Computed values

- GeSi₇ [P4̄3m, #215], neutral Ge vacancy, 32 atoms/cell: GFN1-xTB (tight binding) theoretical gap between filled and empty levels 0.000 eV
- Sn₂GeSi₅ [Cm, #8]: AM05 theoretical gap between filled and empty levels 0.078 eV
- SnWS₃Se [P3m1, #156], Bi atom occupying a Se lattice site, -1% biaxial strain in the (0001) plane, 1/4 doping: PBE+D3(BJ) theoretical gap between filled and empty levels 0.000 eV
- indium gallium aluminum arsenide In₄GaAlAs₆ [P1, #1], neutral In vacancy (site 2 of 4), 36 atoms/cell: PBE+D3 theoretical gap between filled and empty levels 0.000 eV
- BiSbSeTe₂ [Cm, #8]: PBE+D3(BJ) theoretical gap between filled and empty levels 0.171 eV
- Pb₂SSe [P4/nmm, #129]: DFT (PBEsol) theoretical gap between filled and empty levels 0.149 eV
- Mg6SiGe2 [Immm], neutral H interstitial, 36-atom cell: r2SCAN meta-GGA theoretical gap between filled and empty levels 0.000 eV
- NbAsP [C2/m, #12], W atom occupying a Nb lattice site, 8.33% W doping: RPBE theoretical gap between filled and empty levels 0.000 eV
- TiSn₃S₄Se₄ [P3m1, #156], neutral Se vacancy (site 3 of 4), 36 atoms/cell: WC theoretical gap between filled and empty levels 0.110 eV
- chalcopyrite CuInS₂, Sn atom occupying an In lattice site, substitution level 1/8: r2SCAN meta-GGA theoretical gap between filled and empty levels 0.000 eV
- indium aluminum arsenide InAl₂As₃ [Imm2, #44], Se atom occupying an As lattice site (next to 3 Al and 1 In), 6.67% Se doping: r2SCAN meta-GGA theoretical gap between filled and empty levels 0.000 eV
- PbSnSSe [R3m, #160], neutral S on the Se site, 28 atoms/cell: DFT (PBEsol) theoretical gap between filled and empty levels 0.067 eV
- InAl₂P₂As [P3m1, #156], Cd atom occupying an In lattice site, 25% Cd doping: HSE06 hybrid DFT theoretical gap between filled and empty levels 0.000 eV
- lithium magnesium silicide Li₂MgSi [P4̄3m, #215], neutral Si on the Mg site (next to 8 Li, 2 Mg and 4 Si), 32 atoms/cell: r2SCAN meta-GGA theoretical gap between filled and empty levels 0.000 eV
- Y₄As₃F₃ [P2/m, #10]: RPBE theoretical gap between filled and empty levels 0.173 eV
- SnGe₆Si [P3m1, #156], Al atom occupying a Si lattice site, substitution level 1/4: DFT (PBE) theoretical gap between filled and empty levels 0.000 eV